First-principles data

CF adsorbed on bare anatase TiO2(101), coverage 0.86 per nm², intact / RPBE-D3//r²SCAN+rVV10 (remark: not checked against measurements; a self-trapped state could be lower; the gap nearly closes, so it's sensitive to the cell and method; at best metastable, as a reacted form is lower in r2SCAN+rVV10; a bond of the surface opens) / energy of adsorption, negative when adsorption is favorable -2.85 eV
CH2CCH2 adsorbed on Si-terminated NiSi2(111) precovered with 2.6 Si per nm², 1.15 nm² cell / rev-vdW-DF2 (remark: this method missed its lab check on clean surfaces; the surface itself rearranges) / E_ad (negative = bound) -2.03 eV / E_ads − E_ads(clean surface), positive if weaker 0.02 eV